1. potassium scandium carbide (KSc22C17) (P-1, #2): r²SCAN volume 16 Å³/atom